Simulation summary

Task: estimate the scalar-relativistic CCSD(T) result for the isolated neutral Xe–Tl diatomic system (energy: CM frame, scattering: classical, potential: repulsive part, state: lowest found) (remark: not checked against measurements; less sure, as one determinant describes the pair poorly).
Answer: MTCS at 1000 eV 2.37 Å² and MTCS at 3000 eV 1.32 Å²